Relaxed structures from a DFT study of SiH3SiH2SiH2 adsorbed on Si-terminated CoSi2(111) precovered with 1.3 iPr-amd per nm²

They can include metastable forms and reference structures, such as a clean host or a free molecule. Learned potentials proposed many of the starting structures, and made any amorphous part.

A slab (C16Co48H41N4Si99), relaxed in rev-vdW-DF2 with the first 72 atoms held:
208
Lattice="13.1029 0 0 -6.5515 11.3475 0 0 0 30" pbc="T T F"
Si 4.368 0 6
Si 10.919 0 6
Si 1.092 1.891 6
Si 7.643 1.891 6
Si -2.184 3.783 6
Si 4.368 3.783 6
Si 1.092 5.674 6
Si 7.643 5.674 6
Si -2.184 7.565 6
Si 4.368 7.565 6
Si -5.46 9.456 6
Si 1.092 9.456 6
Co 2.184 0 6.772
Co 8.735 0 6.772
Co -1.092 1.891 6.772
Co 5.46 1.891 6.772
Co 2.184 3.783 6.772
Co 8.735 3.783 6.772
Co -1.092 5.674 6.772
Co 5.459 5.674 6.772
Co -4.368 7.565 6.772
Co 2.184 7.565 6.772
Co -1.092 9.456 6.772
Co 5.459 9.456 6.772
Si 0 0 7.544
Si 6.551 0 7.544
Si 3.276 1.891 7.544
Si 9.827 1.891 7.544
Si 0 3.783 7.544
Si 6.551 3.783 7.544
Si -3.276 5.674 7.544
Si 3.276 5.674 7.544
Si 0 7.565 7.544
Si 6.551 7.565 7.544
Si -3.276 9.456 7.544
Si 3.276 9.456 7.544
Si 2.184 0 9.088
Si 8.735 0 9.088
Si -1.092 1.891 9.088
Si 5.46 1.891 9.088
Si 2.184 3.783 9.088
Si 8.735 3.783 9.088
Si -1.092 5.674 9.088
Si 5.459 5.674 9.088
Si -4.368 7.565 9.088
Si 2.184 7.565 9.088
Si -1.092 9.456 9.088
Si 5.459 9.456 9.088
Co 0 0 9.861
Co 6.551 0 9.861
Co 3.276 1.891 9.861
Co 9.827 1.891 9.861
Co 0 3.783 9.861
Co 6.551 3.783 9.861
Co -3.276 5.674 9.861
Co 3.276 5.674 9.861
Co 0 7.565 9.861
Co 6.551 7.565 9.861
Co -3.276 9.456 9.861
Co 3.276 9.456 9.861
Si 4.368 0 10.633
Si 10.919 0 10.633
Si 1.092 1.891 10.633
Si 7.643 1.891 10.633
Si -2.184 3.783 10.633
Si 4.368 3.783 10.633
Si 1.092 5.674 10.633
Si 7.643 5.674 10.633
Si -2.184 7.565 10.633
Si 4.368 7.565 10.633
Si -5.46 9.456 10.633
Si 1.092 9.456 10.633
Si 0.016 0.002 12.181
Si 6.554 0.003 12.188
Si 3.272 1.884 12.181
Si 9.83 1.899 12.181
Si -0.006 3.778 12.193
Si 6.559 3.784 12.18
Si 3.272 5.687 12.178
Si 9.823 5.663 12.181
Si -0.001 7.571 12.179
Si 6.567 7.571 12.192
Si -3.279 9.459 12.18
Si 3.276 9.463 12.179
Co 10.931 0.009 12.916
Co 7.652 1.901 12.944
Co 4.363 3.788 12.904
Co 1.091 5.688 12.938
Co -2.193 7.561 12.916
Co 4.366 7.578 12.936
Co 1.096 9.456 12.942
Co -2.191 11.345 12.944
Co 1.102 1.881 12.96
Co 10.903 3.778 12.972
Co 7.653 5.66 12.954
Co -5.441 9.471 12.973
Si 8.745 0.005 13.701
Si -1.083 1.89 13.721
Si 5.458 1.896 13.684
Si 2.177 3.79 13.692
Si -1.096 5.669 13.693
Si 5.461 5.682 13.681
Si 2.186 7.572 13.741
Si 8.737 7.555 13.722
Si -1.096 9.452 13.704
Si 5.472 9.463 13.695
Si 2.192 0.006 13.786
Si 8.731 3.78 13.786
Si 7.652 1.877 15.241
Si 4.352 3.798 15.176
Si 1.085 5.709 15.245
Si -2.184 7.535 15.201
Si 4.353 7.591 15.239
Si 1.1 9.446 15.248
Si -2.176 11.329 15.242
Si 4.394 11.339 15.199
Si 1.104 1.873 15.282
Si 10.883 3.771 15.294
Si 7.655 5.649 15.273
Si -5.423 9.473 15.29
Co 8.756 0.006 16.012
Co 5.456 1.889 15.981
Co 12.014 1.881 16.034
Co 2.168 3.817 15.995
Co -1.101 5.673 15.983
Co 5.437 5.701 15.976
Co 8.747 7.537 16.038
Co -1.109 9.437 16.016
Co 5.474 9.469 15.989
Co 2.189 7.586 16.142
Co 2.245 0.022 16.172
Co 8.68 3.747 16.176
Si 3.305 2.008 16.617
Si 6.429 3.817 16.598
Si 6.556 7.566 16.645
Si 0.01 11.331 16.612
Si 0.021 0.03 16.744
Si 9.894 1.823 16.735
Si -0.004 3.785 16.658
Si 3.297 5.645 16.652
Si -0.046 7.558 16.657
Si -3.262 9.351 16.727
Si 3.319 9.507 16.651
Si 9.812 5.659 16.765
N 9.165 2.962 18.062
N -3.9 10.524 18.066
H 4.458 0.177 18.203
H 7.345 1.981 18.169
Si 2.236 7.532 18.46
N -6.17 10.907 18.547
N 10.086 5.068 18.557
C 10.001 3.794 18.846
C -5.062 10.268 18.837
H 11.659 0.382 18.902
C 8.069 2.33 18.924
H -2.553 7.022 18.907
C -2.779 11.083 18.946
H 4.306 3.577 18.998
H 1.283 6.52 19.038
H -1.713 9.177 19.132
H 9.107 0.416 19.167
H 7.104 4.272 19.229
H 1.826 8.809 19.174
H 4.881 9.214 19.191
H 2.645 1.57 19.306
H -0.441 5.561 19.3
H 5.451 6.89 19.41
C -2.538 6.103 19.522
C 5.815 11.137 19.512
C 8.457 1.093 19.741
C -1.962 10.059 19.741
H -1.248 3.389 19.793
C 7.379 3.37 19.799
Si 4.014 6.679 19.797
H 7.278 8.53 19.791
H -4.059 8.676 19.82
C 3.272 0.85 19.853
H 10.67 2.08 19.913
C 10.791 3.161 19.948
C -4.989 9.235 19.916
H 7.533 0.53 19.951
C 5.061 9.915 20.017
H -1.003 10.53 20.01
Si 3.693 4.382 20.096
C -1.121 5.948 20.068
H 6.453 2.935 20.204
H 2.233 4.051 20.181
H 8.521 6.39 20.243
H 4.138 1.394 20.258
H 0.247 1.582 20.289
H -0.748 6.941 20.359
H 4.081 10.238 20.4
C -3.569 6.25 20.643
H 2.7 0.46 20.709
C -0.236 0.668 20.661
H 8.917 1.336 20.711
H 8.005 3.67 20.654
H -2.449 9.751 20.678
H 5.578 9.393 20.833
H 10.508 3.52 20.95
H -5.049 9.656 20.933
H -1.073 5.303 20.957
H 3.853 7.301 21.164
H 0.481 0.129 21.297
H 12.018 0.948 21.301
H 9.528 5.368 21.3
H -3.306 7.116 21.268
H 4.314 3.915 21.386

A slab (C16Co48H41N4Si99), relaxed in rev-vdW-DF2 with the first 72 atoms held:
208
Lattice="13.1029 0 0 -6.5515 11.3475 0 0 0 30" pbc="T T F"
Si 4.368 0 6
Si 10.919 0 6
Si 1.092 1.891 6
Si 7.643 1.891 6
Si -2.184 3.783 6
Si 4.368 3.783 6
Si 1.092 5.674 6
Si 7.643 5.674 6
Si -2.184 7.565 6
Si 4.368 7.565 6
Si -5.46 9.456 6
Si 1.092 9.456 6
Co 2.184 0 6.772
Co 8.735 0 6.772
Co -1.092 1.891 6.772
Co 5.46 1.891 6.772
Co 2.184 3.783 6.772
Co 8.735 3.783 6.772
Co -1.092 5.674 6.772
Co 5.459 5.674 6.772
Co -4.368 7.565 6.772
Co 2.184 7.565 6.772
Co -1.092 9.456 6.772
Co 5.459 9.456 6.772
Si 0 0 7.544
Si 6.551 0 7.544
Si 3.276 1.891 7.544
Si 9.827 1.891 7.544
Si 0 3.783 7.544
Si 6.551 3.783 7.544
Si -3.276 5.674 7.544
Si 3.276 5.674 7.544
Si 0 7.565 7.544
Si 6.551 7.565 7.544
Si -3.276 9.456 7.544
Si 3.276 9.456 7.544
Si 2.184 0 9.088
Si 8.735 0 9.088
Si -1.092 1.891 9.088
Si 5.46 1.891 9.088
Si 2.184 3.783 9.088
Si 8.735 3.783 9.088
Si -1.092 5.674 9.088
Si 5.459 5.674 9.088
Si -4.368 7.565 9.088
Si 2.184 7.565 9.088
Si -1.092 9.456 9.088
Si 5.459 9.456 9.088
Co 0 0 9.861
Co 6.551 0 9.861
Co 3.276 1.891 9.861
Co 9.827 1.891 9.861
Co 0 3.783 9.861
Co 6.551 3.783 9.861
Co -3.276 5.674 9.861
Co 3.276 5.674 9.861
Co 0 7.565 9.861
Co 6.551 7.565 9.861
Co -3.276 9.456 9.861
Co 3.276 9.456 9.861
Si 4.368 0 10.633
Si 10.919 0 10.633
Si 1.092 1.891 10.633
Si 7.643 1.891 10.633
Si -2.184 3.783 10.633
Si 4.368 3.783 10.633
Si 1.092 5.674 10.633
Si 7.643 5.674 10.633
Si -2.184 7.565 10.633
Si 4.368 7.565 10.633
Si -5.46 9.456 10.633
Si 1.092 9.456 10.633
Si 3.266 1.896 12.184
Si 9.834 1.889 12.177
Si 0.009 3.785 12.183
Si 6.562 3.791 12.183
Si 3.281 5.682 12.175
Si 9.825 5.658 12.185
Si -0.023 7.575 12.178
Si 6.545 7.555 12.189
Si -3.285 9.458 12.178
Si 3.286 9.476 12.182
Si -6.542 11.338 12.186
Si 0.006 11.343 12.182
Co 4.362 0.003 12.92
Co 7.652 1.895 12.927
Co -2.172 3.765 12.943
Co 4.373 3.788 12.921
Co 1.099 5.695 12.923
Co 4.355 7.575 12.947
Co 1.1 9.448 12.94
Co 10.936 0.02 12.966
Co 1.084 1.888 12.953
Co 7.653 5.671 12.961
Co -2.219 7.566 12.953
Co 7.644 9.435 12.953
Si 8.741 0.005 13.7
Si 5.464 1.893 13.695
Si 2.186 3.79 13.689
Si 8.75 3.771 13.735
Si -1.093 5.676 13.668
Si 5.46 5.68 13.71
Si 2.182 7.576 13.736
Si -1.1 9.46 13.677
Si 5.457 9.46 13.715
Si -4.368 11.335 13.716
Si -1.078 1.893 13.78
Si 8.716 7.55 13.779
Si 4.358 0.02 15.229
Si 7.644 1.9 15.237
Si 10.936 3.726 15.243
Si 4.383 3.774 15.217
Si 1.103 5.707 15.207
Si 4.332 7.574 15.248
Si 1.088 9.457 15.243
Si 10.926 0.059 15.278
Si 1.111 1.867 15.258
Si 7.662 5.628 15.271
Si -2.26 7.59 15.254
Si -5.432 9.409 15.258
Co 8.722 0.002 15.991
Co 5.458 1.902 16.003
Co 2.192 3.793 15.984
Co -1.12 5.705 15.951
Co 5.462 5.673 16.013
Co -1.111 9.477 15.96
Co 5.449 9.502 16.02
Co -4.362 11.325 16.031
Co 8.77 3.748 16.066
Co -1.066 1.92 16.173
Co 8.688 7.533 16.179
Co 2.167 7.557 16.159
Si 0.025 3.902 16.543
Si 6.543 0.016 16.625
Si -0.067 7.587 16.58
Si 6.446 7.603 16.61
Si 3.278 9.486 16.644
Si 3.289 1.893 16.671
Si 6.554 3.765 16.69
Si -3.219 5.6 16.713
Si 3.308 5.627 16.657
Si -6.484 11.29 16.74
Si 9.827 1.867 16.838
Si -3.297 9.461 16.764
N -0.61 1.115 18.034
N -3.841 6.757 18.047
H 1.046 2.361 18.168
H 7.413 5.828 18.278
Si 1.893 7.204 18.458
N 10.229 1.183 18.618
N -2.985 8.876 18.557
C 11.402 0.64 18.815
H 1.06 5.997 18.83
C -2.958 7.587 18.796
C 0.362 1.908 18.906
H -1.067 3.562 19.028
C 8.198 6.167 18.975
H -0.451 9.872 18.979
H -2.796 10.863 18.959
H 8.278 1.617 19.071
H 4.508 3.773 19.111
H 9.218 4.256 19.119
H 1.862 10.45 19.061
H 4.987 7.544 19.174
H 1.216 8.322 19.219
H 1.644 0.216 19.295
H 7.293 8.119 19.357
C -2.554 9.938 19.515
C 9.103 1.098 19.595
H -1.976 5.876 19.627
H 4.456 10.027 19.561
C -0.348 3.024 19.668
H -1.021 7.369 19.667
H 6.149 10.511 19.661
C 1.243 1.084 19.834
C 8.652 4.944 19.765
Si 3.801 6.893 19.809
C -2.033 6.956 19.794
C 5.124 10.871 19.784
C 7.618 7.221 19.907
C -1.078 10.01 19.867
H 0.402 3.75 20.018
C 2.058 11.05 19.957
H 2.098 1.712 20.134
H 7.755 4.403 20.109
Si 4.24 4.637 20.302
H -0.893 11.019 20.264
H 6.743 6.799 20.419
H -0.883 2.633 20.547
H 1.118 11.168 20.508
H 9.876 2.862 20.643
H -0.779 9.284 20.637
H -4.475 9.833 20.57
H 2.745 10.505 20.616
H 9.244 5.202 20.655
H 8.34 7.515 20.681
H 0.733 0.757 20.752
H -2.344 7.139 20.836
C -3.404 9.903 20.788
H 4.968 11.164 20.834
C 9.444 1.882 20.867
H 3.053 4.073 21.029
H 3.62 7.571 21.149
H 5.41 4.499 21.236
H 8.523 2.034 21.449
H -3.121 9.063 21.439
H -3.226 10.831 21.352
H 10.149 1.326 21.504

A slab (C16Co48H41N4Si99), relaxed in rev-vdW-DF2 with the first 72 atoms held:
208
Lattice="13.1029 0 0 -6.5515 11.3475 0 0 0 30" pbc="T T F"
Si 4.368 0 6
Si 10.919 0 6
Si 1.092 1.891 6
Si 7.643 1.891 6
Si -2.184 3.783 6
Si 4.368 3.783 6
Si 1.092 5.674 6
Si 7.643 5.674 6
Si -2.184 7.565 6
Si 4.368 7.565 6
Si -5.46 9.456 6
Si 1.092 9.456 6
Co 2.184 0 6.772
Co 8.735 0 6.772
Co -1.092 1.891 6.772
Co 5.46 1.891 6.772
Co 2.184 3.783 6.772
Co 8.735 3.783 6.772
Co -1.092 5.674 6.772
Co 5.459 5.674 6.772
Co -4.368 7.565 6.772
Co 2.184 7.565 6.772
Co -1.092 9.456 6.772
Co 5.459 9.456 6.772
Si 0 0 7.544
Si 6.551 0 7.544
Si 3.276 1.891 7.544
Si 9.827 1.891 7.544
Si 0 3.783 7.544
Si 6.551 3.783 7.544
Si -3.276 5.674 7.544
Si 3.276 5.674 7.544
Si 0 7.565 7.544
Si 6.551 7.565 7.544
Si -3.276 9.456 7.544
Si 3.276 9.456 7.544
Si 2.184 0 9.088
Si 8.735 0 9.088
Si -1.092 1.891 9.088
Si 5.46 1.891 9.088
Si 2.184 3.783 9.088
Si 8.735 3.783 9.088
Si -1.092 5.674 9.088
Si 5.459 5.674 9.088
Si -4.368 7.565 9.088
Si 2.184 7.565 9.088
Si -1.092 9.456 9.088
Si 5.459 9.456 9.088
Co 0 0 9.861
Co 6.551 0 9.861
Co 3.276 1.891 9.861
Co 9.827 1.891 9.861
Co 0 3.783 9.861
Co 6.551 3.783 9.861
Co -3.276 5.674 9.861
Co 3.276 5.674 9.861
Co 0 7.565 9.861
Co 6.551 7.565 9.861
Co -3.276 9.456 9.861
Co 3.276 9.456 9.861
Si 4.368 0 10.633
Si 10.919 0 10.633
Si 1.092 1.891 10.633
Si 7.643 1.891 10.633
Si -2.184 3.783 10.633
Si 4.368 3.783 10.633
Si 1.092 5.674 10.633
Si 7.643 5.674 10.633
Si -2.184 7.565 10.633
Si 4.368 7.565 10.633
Si -5.46 9.456 10.633
Si 1.092 9.456 10.633
Si 3.278 1.888 12.179
Si 9.83 1.888 12.178
Si 0.005 3.79 12.181
Si 6.578 3.777 12.187
Si 3.275 5.671 12.176
Si 9.818 5.685 12.178
Si -0.01 7.586 12.188
Si 6.544 7.566 12.184
Si -3.285 9.454 12.179
Si 3.274 9.461 12.179
Si 0.019 11.337 12.182
Si 6.547 11.341 12.187
Co 10.909 0 12.949
Co 1.092 1.889 12.927
Co 4.379 3.778 12.921
Co 10.913 3.791 12.918
Co 1.094 5.688 12.934
Co 4.351 7.562 12.929
Co -2.174 11.339 12.918
Co 7.668 1.874 12.971
Co 7.649 5.693 12.957
Co -2.206 7.578 12.964
Co 7.642 9.447 12.952
Co 1.112 9.464 12.978
Si -1.094 1.899 13.695
Si 5.473 1.885 13.674
Si 2.185 3.782 13.697
Si 8.742 3.796 13.711
Si -1.095 5.687 13.678
Si 5.46 5.67 13.693
Si 2.177 7.563 13.739
Si 5.451 9.45 13.703
Si -1.083 9.466 13.716
Si -4.362 11.344 13.7
Si 8.724 7.572 13.784
Si 2.196 11.344 13.797
Si 4.382 0.025 15.212
Si 10.932 0.017 15.246
Si 1.093 1.884 15.232
Si -2.168 3.809 15.21
Si 4.367 3.754 15.215
Si 1.093 5.66 15.233
Si 4.336 7.534 15.215
Si 7.676 1.869 15.284
Si 7.655 5.696 15.275
Si -2.233 7.581 15.268
Si -5.455 9.469 15.254
Si 1.116 9.465 15.296
Co 5.469 1.884 15.958
Co 11.991 1.9 16.004
Co 2.179 3.772 16.007
Co 8.746 3.802 16.018
Co -1.097 5.679 15.96
Co 5.443 5.657 15.997
Co -1.08 9.473 16.023
Co 5.452 9.45 16.004
Co -4.35 11.331 16.013
Co 2.176 7.529 16.136
Co 8.693 7.594 16.183
Co 2.241 11.316 16.201
Si 0.011 0.017 16.643
Si -0.004 3.782 16.642
Si 6.551 3.782 16.634
Si 6.449 7.538 16.61
Si -0.052 7.566 16.61
Si 3.326 9.381 16.632
Si 3.281 1.889 16.652
Si 9.841 1.995 16.709
Si 3.303 5.601 16.667
Si 9.815 5.674 16.742
Si -3.197 9.521 16.726
Si 0.016 11.342 16.739
N 9.184 0.877 18.079
N -3.853 8.362 18.062
H 7.416 9.316 18.285
H 4.374 11.12 18.327
Si 2.016 7.362 18.442
N 6.884 0.587 18.516
N -2.97 6.231 18.534
C 8.01 1.192 18.811
C -2.988 7.513 18.808
H -1.567 11.271 18.837
H 10.422 4.248 18.891
H 1.369 6.096 18.94
C 10.288 0.356 19.013
H 11.459 2.214 18.971
H 4.959 2.492 19.004
C -4.902 8.987 18.988
H -0.399 5.344 19.072
H 1.164 8.446 19.091
H -3.892 10.925 19.128
C 5.713 0.495 19.443
H 7.265 7.054 19.386
H 7.413 3.085 19.54
H 5.823 4.862 19.49
C -2.523 5.166 19.487
H 4.912 8.35 19.51
H -1.06 7.828 19.644
H 2.509 10.009 19.631
C 11.191 1.408 19.669
C 8.086 2.266 19.848
C -2.1 8.13 19.841
H -2.151 9.215 19.768
C -4.46 10.232 19.765
H 12.137 0.912 19.942
C 5.034 1.799 19.852
H 9.096 2.668 19.899
C -1.064 5.171 19.925
Si 3.85 7.39 19.929
C 7.618 7.945 19.931
H -5.37 10.768 20.081
C 3.17 10.77 20.069
H 4.009 1.569 20.182
H -0.825 4.179 20.34
H 8.581 5.083 20.382
H 0.013 10.05 20.361
Si 4.808 5.332 20.483
H 6.761 8.382 20.46
H 10.764 1.824 20.594
H 3.734 4.297 20.602
H 4 10.257 20.573
H 5.543 2.299 20.686
C 9.634 5.126 20.691
H -0.848 5.915 20.704
H 8.347 7.631 20.691
H -3.89 9.993 20.675
C -0.457 10.996 20.661
H 7.777 1.935 20.849
H 2.61 11.316 20.843
H -2.353 7.827 20.87
H 3.324 7.898 21.249
H -1.364 10.777 21.245
H 6.785 0.184 21.328
H 9.864 4.238 21.297
H -3.33 6.001 21.342
H 5.498 5.402 21.818
